r²SCAN+rVV10 gives SnCl4 on amorphous Al2O3 with 7.2 OH/nm² (non-dissociative adsorption, θ = 0.90 nm⁻²) (remark: one small patch, and a learned potential made the glass; the surface is metastable, as it has a lower form) a shortest Sn_ads–O_surf bond distance of 2.20 angstrom and a largest change in Sn-Cl bond length on adsorption of 0.096 angstrom.